Computed values

| compound | system | theory | remark | result |
|---|---|---|---|---|
| an O vacancy near the interface of SiO2 on Ge(001) | 4.0 Å into the amorphous SiO2 from interface 2, at a site bonded to 2 Si | TASK | one site in one model; shallow levels aren't counted | equilibrium charge state for any Fermi level position in the Ge gap 0.00 e |
| CH3NH2* dissociation to CH3* + NH2* on Mo5Si3(110)-Si | - | rev-vdW-DF2 | not checked against measurements | reaction energy at infinite separation of the adsorbed species -1.09 eV |